According to r2SCAN + transition-state theory, interstitial hydrogen in amorphous indium hafnium oxide (In:Hf = 5:1) (N = 155 atoms, sample 2) (remark: a learned potential made the glass; the activation energy is too high, to judge by measurements on In-Ga-Zn oxides) has an E_a of defect diffusion in charge state +1, 100–400 °C of 1.08 eV and a log10 of the Arrhenius prefactor of the diffusivity in cm²/s for charge +1 between 100 and 400 °C of -1.7.